SnPbAl2Rb2 [P4mm], +4.5% shear strain between [110] and [001]
functional: PBEsol
remark: doubtful
electronic DOS in a window of about ±0.2 eV centered on the Fermi energy: 0.173 states/eV per atom

Nb3Ru4In [R-3m], +1.5% biaxial strain in the (0001) plane, other dimensions held
functional: r2SCAN+D3(BJ)-ATM
electronic DOS in a window of about ±0.2 eV centered on the Fermi energy: 1.076 states/eV per atom
strain energy per atom: 11.44 meV per atom
mean biaxial stress (tension positive): 7.185 GPa

PbS2 [P4/nmm]
functional: HSE06
electronic DOS in a window of about ±0.2 eV centered on the Fermi energy: 0.455 states/eV per atom

ZrHfSi [I4/mmm]
functional: WC
electronic DOS in a window of about ±0.2 eV centered on the Fermi energy: 0.595 states/eV per atom

SnTaHfSe6 [Cm], at 3 GPa
functional: rev-vdW-DF2
electronic DOS in a window of about ±0.2 eV centered on the Fermi energy: 0.254 states/eV per atom

Mo4W5 [I4/mmm], +1.5% uniaxial strain along [110]
functional: r2SCAN
electronic DOS in a window of about ±0.2 eV centered on the Fermi energy: 0.457 states/eV per atom
strain energy per atom: 3.911 meV per atom
uniaxial stress (tension positive): 5.321 GPa

rutile NbO2 [P4_2/mnm]
functional: rSCAN
electronic DOS in a window of about ±0.2 eV centered on the Fermi energy: 0.476 states/eV per atom

ordered Hf0.5Ti0.5Zr2In2 [P4/m]
functional: PBEsol
electronic DOS in a window of about ±0.2 eV centered on the Fermi energy: 1.167 states/eV per atom
spin polarisation in the vicinity of the Fermi level: -1.39 %
modulus of rigidity (Hill average): 58.72 GPa
isotropic Young's modulus in the Voigt–Reuss–Hill (VRH) scheme: 149.0 GPa
elastic constant C11: 173.7 GPa
elastic constant C12: 71.07 GPa